Calculated properties

triclinic Cd2HgSSe2 [P1] | PBEsol | transverse speed of sound in a polycrystal: 1.577 km/s | elastic Debye temperature: 176.1 K
monoclinic lithium tetrafluoroaurate [C2/m] | r²SCAN | mean electronic relative permittivity: 2.563 | long-wavelength refractive index (mean over directions): 1.601
monoclinic Sc5GaN6 (scandium gallium nitride) [Cm] | PET-OMAD-S (machine-learned potential) | bulk modulus: 146 GPa
tetragonal TiRh2Al3 intermetallic [P4/mmm] | optB88-vdW | volume: 14.4 Å³ per atom
rhombohedral caesium hexafluoroosmate(V) [R-3m], shear strain of +2.4% between the [1-100] and [11-20] directions | HSE12s | largest spin moment on one atom: 1.772 μB | energy relative to the unstrained cell: 0.247 meV/atom | shear stress: 0.170 GPa
trigonal InPt2Te3 (indium platinum telluride) [P-3m1] | LDA | volume: 23.3 Å³ per atom
full-Heusler Ba2AuSb | HSE06 | calculated band gap: 0.98 eV
cubic Ag4Cu4Bi3Sb (silver copper bismuth antimonide) [P-43m] | r²SCAN | density: 9.635 g/cm³ | mean distance to the nearest neighbour: 2.692 Å | lattice constant a: 6.276 Å | mean distance from Sb to its 4 nearest neighbours: 2.641 Å | mean distance from Bi to its 4 nearest neighbours: 2.744 Å
tetragonal In4PbS3 (indium lead sulfide) [I4/mmm] | PBEsol | elastic constant C33: 132.4 GPa | elastic constant C44: 14.47 GPa | Poisson's ratio (Hill average): 0.321 | longitudinal speed of sound in a polycrystal: 3.683 km/s | transverse speed of sound in a polycrystal: 1.891 km/s | elastic Debye temperature: 219.9 K
monoclinic Cd4Se3Te [Cm] | HSE06 | calculated band gap: 1.35 eV
Pb4S2SeTe [P4mm], +3% uniaxial strain along [100] | r²SCAN | volume: 30.2 Å³ per atom
orthorhombic HfMoGe (hafnium molybdenum germanide) [Pnma], (010)-plane biaxial strain: -0.5% | HISS | volume: 16.8 Å³ per atom
monoclinic Ag2HgSiSe3Te [Cm] | r²SCAN | shortest distance from Se to its first shell of neighbours: 2.285 Å | longest distance from Se to its first shell of neighbours: 2.775 Å
WTi3 [Cmmm] | r²SCAN+SOC | density of states within about 0.2 eV of the Fermi level: 1.730 states/eV per atom | mean Fermi velocity: 2.340 10⁵ m/s
rhombohedral Ta2GaC (tantalum gallium carbide) [R3m] | r²SCAN | lattice constant a: 3.087 Å | lattice constant c: 20.55 Å | density: 13.03 g/cm³ | mean distance to the nearest neighbour: 2.332 Å; vs experimental value: Ta2GaC (P63/mmc): density = 13.01 g/cm³ (X-ray diffraction)
tetragonal In4BP4As [I-4m2], at p = 1 GPa | r²SCAN | lattice constant a: 3.946 Å | lattice constant c: 29.25 Å | density: 4.877 g/cm³ | mean distance to the nearest neighbour: 2.425 Å | mean distance from the B site to its 4 nearest neighbours: 2.210 Å
HfNbW2C4 [Cmmm] | HSE06 (remark: doubtful: it includes the strain energy of another functional's geometry) | formation energy: -0.30 eV per atom
trigonal BaMgO2 (barium magnesium oxide) [P3_121] | LDA | volume: 16.4 Å³ per atom
monoclinic Cd5ZnSeS3Te2 [Cm] | rev-vdW-DF2 | calculated band gap: 0.25 eV
trigonal Hf3TeSe5 [P31m] | rev-vdW-DF2 | elastic constant C33: 35.71 GPa | elastic constant C44: 10.82 GPa | Poisson's ratio (Hill average): 0.218
cubic AlB3N4 [P-43m], ε_[111] = +3%, uniaxial | PBEsol (remark: without LO-TO splitting) | highest zone-center phonon: 1003 cm⁻¹
RaAl2Br6 [R3] | HSE06+D3(BJ) | calculated smallest direct gap: 4.436 eV | shear modulus (Hill average): 3.22 GPa | Young's modulus (Hill average): 8.74 GPa | elastic constant C11: 15.91 GPa | elastic constant C12: 8.94 GPa | elastic constant C13: 5.42 GPa
MgHgTe2 [P-4m2], +1% biaxial strain in the (001) plane | vdW-DF3-opt1 | lowest optical phonon at the zone centre (negative if imaginary): 27.29 cm⁻¹
orthorhombic Mg3ZnSe4 (magnesium zinc selenide) [Amm2], (010)-plane biaxial strain: -2% | r²SCAN | lattice constant a: 4.117 Å | lattice constant b: 10.36 Å | lattice constant c: 9.759 Å | density: 3.625 g/cm³ | mean distance to the nearest neighbour: 2.492 Å | shortest distance from Se to its first shell of neighbours: 2.444 Å
orthorhombic SrLaAuS3 (strontium lanthanum gold sulfide) [Cmcm], constrained to the SrYAuS3 lattice | MACE-MPA-0 (machine-learned potential) | lowest optical phonon at the zone centre (negative if imaginary): 38.50 cm⁻¹
2H-silver gallate | PBEsol | formation energy: -1.33 eV per atom
hexagonal Ru2Pt intermetallic [P-6m2] | rSCAN | density of states within about 0.2 eV of the Fermi level: 1.011 states/eV per atom
monoclinic InAlCl6 (indium aluminum chloride) [C2], biaxially strained by +1% in the (001) plane, cell otherwise fixed | M06-SX | calculated band gap: 5.63 eV
tetragonal MgZnO2 (magnesium zinc oxide) [I4_1/amd], at p = 7.5 GPa | PBEsol | lowest optical phonon at the zone centre (negative if imaginary): 162.5 cm⁻¹ | mean lattice thermal conductivity at 300 K: 20.64 W/(m K) | lattice thermal conductivity across the c axis at 300 K: 21.19 W/(m K) | lattice thermal conductivity along the c axis at 300 K: 19.53 W/(m K) | mean lattice thermal conductivity at 300 K with a single isotope of each element: 20.99 W/(m K)
MgZnSn2O6 [Imm2] | PBEsol | electron effective mass: 0.27 electron masses
orthorhombic Nb3Cu2AuZn6 intermetallic [Cmmm] | r²SCAN | mean distance from Au to its 12 nearest neighbours: 2.711 Å
orthorhombic Pd3Cu5 intermetallic [Cmmm], ε_[001] = +0.8%, uniaxial | SevenNet-0 (machine-learned potential) | lowest optical phonon at the zone centre (negative if imaginary): 63.30 cm⁻¹